Simulation summary

Si2H6* → 2 SiH3* on Cl-precovered Mo(110) (5.3 Cl/nm²), 1.12 nm² of surface per periodic cell; RPBE//rev-vdW-DF2 (remark: an adsorbate has partly split; it may split as it lands; the layer rearranges into a higher form than its reference, and a lower one may exist); activation barrier relative to the adsorbed reactant: 0.45 eV
gaseous CF3CF=CH2, name: 2,3,3,3-tetrafluoropropene; PBE0-D3(BJ)//ωB97X-D3(BJ); IE_v: 11.05 eV; adiabatic ionization energy: 10.57 eV
Mg2Ir5GaB2 (magnesium iridium gallium boride) (No. 127), r2SCAN-relaxed structure; PBEsol + Boltzmann transport with a constant mean free path (remark: the same calculation in r2SCAN missed its lab check); single-band carrier concentration at 295 K from the absolute value of the mean RH: 2.06 ×10²² cm⁻³; μH(295 K) per nm of mean free path: 1.91 cm²/Vs
polar tetragonal (P4mm) BaTiO3(001) slab between the (001) faces of two short-circuited platinum electrodes, 9 cation planes thick, ending in BaO, fcc Pt strained to fit the film, abrupt single-domain model; r2SCAN+rVV10 (remark: the same calculation in HSE06 missed its lab check; the film is so thin that its interfaces distort its middle); electron injection barrier at the electrode from which the polarization points away: 0.61 eV; Schottky barrier for electrons ΦBn (P toward the contact): 0.87 eV; p-type SBH (polarization away from the interface): 1.63 eV; hole barrier height for polarization directed toward the interface: 1.37 eV